wurtzite GaN [P63mc], -1% uniaxial strain along [1-100] by WC (remark: doubtful) => uniaxial stress, positive in tension -3.165 GPa